DFT results

GaAu4Ba2Ge3 (P-4m2) | HSE12s | density of states within about 0.4 eV of the Fermi level: 0.406 states/eV per atom